At the PET-OMat-S (machine-learned potential) level, monoclinic Sr₅Sn₂ (C2/c) shows a Voigt–Reuss–Hill shear modulus of 8.03 GPa, a Young's modulus (Voigt–Reuss–Hill average) of 21.26 GPa, a VRH Poisson's ratio of 0.323, a polycrystalline longitudinal sound velocity of 2.869 km/s, a S-wave velocity of the polycrystalline material of 1.466 km/s and an elastic Debye temperature θD of 139.7 K.